Simulation summary

When a W atom (bonded to 5 Se at 2.49 to 2.54 Å and 1 W at 3.09 Å; 2.5 Å from the defect's centre; 3.1 Å into the monolayer WSe2 from the other interface) at a Se vacancy (charge -1; spin moment 1 μB; 1.6 Å into the monolayer WSe2 from the interface) in a stack of a-HfO2/ML-WSe2 is calculated with r2SCAN ΔSCF on HSE06+D3(BJ) geometries (remark: atoms' shifts narrowly missed their lab check; one small model of the interface; the mean of any spin-split line), the core-level W 4f binding-energy shift (relative to the same atom without the defect) is -0.71 eV.